First-principles data

| compound | space group | functional | volume [Å^3/atom] |
|---|---|---|---|
| trigonal CdBe5Se6 | No. 156 | DFT (PBEsol) | 19 |